When the reaction C6H6N* + NH3 → aniline + NH2* at a full inhibitor layer of aniline (bound by aniline → C6H6N* + ½ H2; 1.9 per nm²) on bare Ru(0001) (1.57 nm² cell) is calculated with optB88-vdW//r2SCAN+rVV10 (remark: r2SCAN+rVV10 missed its lab check on layers' densities and losses), the E_a from the adsorbed state is 0.32 eV, the TS energy relative to separated reactants is -0.53 eV, the reaction energy to the adsorbed products, relative to the separated reactants is -0.59 eV, the reaction energy from the separated reactants to the separated products is 1.59 eV and the desorption energy E_des of the gas-phase product is 2.18 eV.
We ran PBE0-D3(BJ)//ωB97X-D3(BJ) on the gas-phase dissociation RhCp(SMe2) → Rh(SMe2) + Cp (remark: not checked against measurements; a ground state's spin is unsure) and found that its bond cleavage energy at 0 K is 3.14 eV.
When SiH4 on Ni/Si-terminated NiSi(111) with preadsorbed acac (1.9 nm⁻²) (1.54 nm² cell, acac: acetylacetonate) is calculated with optB88-vdW//rev-vdW-DF2 (remark: the same calculation in rev-vdW-DF2 missed its lab check on clean surfaces), the binding energy to the surface (negative if bound) is -0.39 eV.
We ran r²SCAN on wurtzite ZnO containing 66.7 at.% magnesium relative to total cations ((0001) film at -1% biaxial strain, one quasi-random Mg32Zn16O48 cell, uniform polarization reversal through the layered hexagonal structure) (remark: the same calculation in r2SCAN+rVV10 missed its lab check; real films switch at far lower fields) and found that its intrinsic E_c from the steepest slope of the path (forward) is 26.7 MV/cm and its homogeneous-switching coercive field from the path's steepest slope, backward is 26.7 MV/cm.
When a pseudomorphic Ni overlayer on Ag(100) is calculated with r2SCAN+rVV10 (remark: this method missed its lab check on wetting), the energy change per atom on transferring metal from its unstrained bulk to monolayer 1 (negative when it wets) is 1.22 eV, the energy per atom to add ML 2, referenced to strain-free bulk metal is -0.01 eV, the energy per atom to add ML 3, referenced to strain-free bulk metal is 0.14 eV, the change in surface energy on adding the first monolayer, relative to the bulk metal is 2.36 J/m², the E_b(1 ML) = (E_slab + N E_atom − E_ML/slab)/N is 3.62 eV and the energy per atom to bury the first monolayer beneath the top substrate layer is -0.52 eV.
When N on O's site with added H near the interface of amorphous HfO2 on amorphous InGaZn4O7 (2.7 Å into the amorphous InGaZn4O7 from interface 1) is calculated with HISS (remark: one site in one model; a metastable level in HSE06; the passivant doesn't stay bonded at the defect; the same calculation in HSE06 missed its lab check), the E_t − E_v (+1/0), a-InGaZn4O7 is 1.45 eV.
We ran optB88-vdW//rev-vdW-DF2 on the reaction ZrCpCl2* → ZrCpCl* + Cl* on Si-terminated ZrSi2(021) (axes c < a < b) (remark: the same calculation in rev-vdW-DF2 missed its lab check) and found that its intrinsic activation energy of the surface step, from the adsorbed reactant is 0.81 eV.
We ran optB88-vdW//rev-vdW-DF2 on cyclopentadienyl adsorbates on molybdenum (321) (1.67 nm² cell) (remark: not checked against measurements) and found that its average formation energy per adsorbate at a coverage of 0.6 nm⁻², relative to gas-phase CH4 and H2 is 3.16 eV, its average formation energy per adsorbate at a coverage of 1.2 nm⁻², relative to gas-phase CH4 and H2 is 3.37 eV, its average formation energy per adsorbate at a coverage of 1.8 nm⁻², relative to gas-phase CH4 and H2 is 3.44 eV, its average formation energy per adsorbate at a coverage of 2.4 nm⁻², relative to gas-phase CH4 and H2 is 3.47 eV, its average formation energy per adsorbate at a coverage of 3.0 nm⁻², relative to gas-phase CH4 and H2 is 3.62 eV and its average formation energy per adsorbate at a coverage of 3.6 nm⁻², relative to gas-phase CH4 and H2 is 3.94 eV.
When MoO2Cl2 adsorbed on the clean β-Mo2N(001) surface (coverage 0.69 per nm², intact) is calculated with rev-vdW-DF2 (remark: the surface is metastable, as it has a lower form), the shortest interfacial O-Mo bond, adsorbate O to substrate Mo is 1.98 Å.
When OH⁻ attack on a Si(OH)3-OSi(OH)3 cluster representing SiO2 with Si–O bond rupture in aqueous medium (3 further explicit waters, etchant at 1 mol/L, associative path) is calculated with ωB97M-V/SMD//B3LYP-D4 (remark: this method missed its lab check), the effective activation Gibbs energy at 25 °C (maximum rise above the lowest preceding minimum, reactants included) is 43.6 kJ/mol and the log10 of the pseudo-first-order Eyring rate constant per bond in s⁻¹ at 25 °C and 1 mol/L etchant is 5.2.
We ran LAK on r2SCAN geometries on an O atom (bonded to 3 In; 3.81 Å from the defect) at interstitial H (charge -1; as a hydroxyl; nearest metals Zn at 2.5 Å, In at 2.8 Å, In at 2.8 Å, Ga at 3.0 Å and Ga at 3.1 Å) in a-InGaZnO (In:Ga:Zn = 4:1:1) (remark: such values missed their lab check; a learned potential made the glass; it may ionize in a larger cell; metals trap two of the electrons, and in HSE06 such forms are almost never as stable as charge +1) and found that its oxygen-17 quadrupolar coupling C_Q is 4.62 MHz.
We ran ωB97M(2)//PBE0-D3(BJ) on the gas-phase reaction RuF2 → RuF + F (remark: not checked against measurements; spin-orbit coupling is treated only roughly) and found that its ΔH_diss(298 K) of the bond is 516.7 kJ/mol.